compound & space group & case & theory & result \\
\hline
hexagonal Ni6 Ru1 Zn1 & P-6m2, hexagonal & (20-21) slab & r2SCAN & E_surf 2.17 J/m² \\
trigonal Co3 Ga4 Ir2 Zn2 & P-3m1, trigonal & (0001) slab, non-spin-polarized & PBEsol & workfunction 4.44 eV \\
trigonal Be1 Ni3 Pt8 & P-3m1, trigonal & - & r2SCAN & compression modulus 231 GPa \\
monoclinic H2 Li1 O4 V1 & C2, monoclinic & - & r2SCAN+rVV10 & ΔHf -1.93 eV atom⁻¹ \\
ilmenite-type silver bismuthate & - & - & r2SCAN & ΔHf -0.66 eV atom⁻¹ \\
orthorhombic As1 K2 P2 & Fmmm, orthorhombic & - & r2SCAN+rVV10 & computed band gap Eg 0.77 eV \\
LiBiF6 & R-3 & (01-12) surface & r2SCAN+rVV10 & semilocal ionization energy 11.08 eV; semi-local DFT electron affinity (EA) 7.08 eV \\
hexagonal Al3 Mo1 Zr2 & P63/mmc, hexagonal & compare: mixture & PBEsol & PBEsol band gap 0.00 eV \\
monoclinic double perovskite La2MgHfO6 & - & - & r2SCAN & elastic shear modulus 80 GPa; Young's modulus of elasticity 205 GPa \\
cubic Hf3 Pt1 & Pm-3n, cubic & (221) slab & r2SCAN & workfunction 3.60 eV \\
orthorhombic Mg1 P1 Rh1 & Pnma, orthorhombic & (112) slab & r2SCAN & E_surf 1.00 J/m² \\
monoclinic Al1 Ga2 Ir1 O6 & P21/m, monoclinic & - & HSE06 & volume 10.6 Å^3/atom \\